DFT results

Within r2SCAN+rVV10, CuAu(101) on MoSi2(001) (molybdenum disilicide structure) is found to have an interfacial work of separation of 2.62 J/m², a work of adhesion Wad (at most 2γ_metal) of 2.62 J/m², a contact angle θ of 30 ° and an interface distance d_int of 1.91 angstrom. Fd-3m HfMo2(100) on I4/mmm Ca4Sb2O(001) was studied in r2SCAN+rVV10 (remark: this method failed a lab check: work of separation), where its interfacial work of separation equals 1.61 J/m². a film of Ti5Al2C3(0001) on Ge3N4(10-10) was studied in r2SCAN+rVV10 (remark: this method failed a lab check: work of separation), where its interfacial work of separation equals 3.98 J/m². Within r2SCAN+rVV10, P-3m1 Ta2C(01-11) on Pm-3m LaB6(111) is found to have an interfacial work of separation of 2.35 J/m², a shortest nearest-neighbor distance across the interface of 1.66 angstrom and a Φ(Ta2C) − Φ(LaB6) of 0.65 eV. a film of Li2PdO2(001) on PbZrO3(011) was studied in r2SCAN+rVV10, where its interfacial work of separation equals 1.06 J/m², its shortest nearest-neighbor distance across the interface equals 1.87 angstrom and its dipole potential step across the interface equals -1.09 eV. Pt3Sn(111) in contact with polar orthorhombic hafnia-structured ZrO2(210) was studied in r2SCAN+rVV10 (remark: this method failed a lab check: a work of adhesion's change between two substrates), where its interfacial work of separation equals 1.28 J/m², its work of adhesion Wad (at most 2γ_metal) equals 1.28 J/m² and its contact angle θ equals 105 °. P2/c ScTaO4(010) on Fm-3m PbTe(111) was studied in r2SCAN+rVV10, where its interfacial work of separation equals 0.36 J/m², its shortest nearest-neighbor distance across the interface equals 2.46 angstrom and its dipole potential step across the interface equals 0.00 eV. a film of ZrTe(11-20) on hexagonal BN(0001) was studied in r2SCAN+rVV10 (remark: this method failed a lab check: work of separation), where its interfacial work of separation equals 0.29 J/m². Within r2SCAN+rVV10, a film of MoC(10-10) on NiAs(10-10) is found to have an interfacial work of separation of 2.32 J/m², a shortest nearest-neighbor distance across the interface of 1.88 angstrom and a Φ(MoC) − Φ(NiAs) of 0.38 eV. Within r2SCAN+rVV10, a film of Ni(100) on TiSi2(010) [Cmcm] is found to have an interfacial work of separation of 5.95 J/m², a shortest nearest-neighbor distance across the interface of 2.30 angstrom and a Φ(Ni) − Φ(TiSi2) of -0.28 eV. Au(111) in contact with C-ended WC(0001) was studied in r2SCAN+rVV10, where its interfacial work of separation equals 2.36 J/m², its work of adhesion Wad (at most 2γ_metal) equals 2.36 J/m², its contact angle θ equals 22 ° and its interface distance d_int equals 2.08 angstrom. Within r2SCAN+rVV10, a film of cubic GaN(111)A on ZnO(0001)B is found to have an interfacial work of separation of 4.55 J/m² and a shortest nearest-neighbor distance across the interface of 1.90 angstrom. a film of WSe2(0001) on SnWO4(010) was studied in r2SCAN+rVV10, where its interfacial work of separation equals 0.21 J/m², its shortest nearest-neighbor distance across the interface equals 3.58 angstrom and its dipole potential step across the interface equals -0.09 eV. Within r2SCAN+rVV10, a film of Ti5Si3(0001) on Ag3PS4(010) (remark: this method failed a lab check: work of separation) is found to have an interfacial work of separation of 2.70 J/m². a film of ZrSe3(001) on Y3TaO7(100) was studied in r2SCAN+rVV10, where its interfacial work of separation equals 0.37 J/m², its shortest nearest-neighbor distance across the interface equals 3.02 angstrom and its dipole potential step across the interface equals -0.05 eV. Within r2SCAN+rVV10, a film of OsP2(001) on TiO2(101) [I41/amd] is found to have an interfacial work of separation of 1.12 J/m², a shortest nearest-neighbor distance across the interface of 1.66 angstrom and a dipole potential step across the interface of -0.02 eV.